Calculated properties

CuS₄Zr₂ [I4₁/amd], Cd incorporated on the Cu sublattice, 1 of 4 replaced by GFN1-xTB (tight binding) → N(E) within ~0.4 eV of EF 1.789 states/eV per atom
Bi₂CaP₂Pt₇ [I4/mmm], neutral P vacancy, simulation box of 24 atoms by hybrid DFT (HSE06) → N(E) within ~0.4 eV of EF 0.326 states/eV per atom
Pd2TeSe6 [P-31m], Ni substituting for Pd, 1 in 6 by r2SCAN+SOC → N(E) within ~0.4 eV of EF 0.482 states/eV per atom
CaPt₇Si₂Sr₂ [C2/m], Ba incorporated on the Sr sublattice, 1 of 6 replaced by DFT (r2SCAN) → N(E) within ~0.4 eV of EF 0.335 states/eV per atom
Co₃Fe₂Pd₂ [C2/m] by DFT-LDA → N(E) within ~0.4 eV of EF 1.141 states/eV per atom, spin polarisation near the Fermi level -49.01 %, maximum spin magnetic moment on a single atom 2.632 μB
Zr2Pt9Sn [P4/mmm] by hybrid DFT (HSE06) → N(E) within ~0.4 eV of EF 0.174 states/eV per atom
As₂PSbY₄ [Cmmm] by BLYP → N(E) within ~0.4 eV of EF 0.134 states/eV per atom
Pt11Al5 [P2/m], neutral Pt vacancy (site 1 of 7), 32-atom cell by DFT (r2SCAN) → N(E) within ~0.4 eV of EF 0.342 states/eV per atom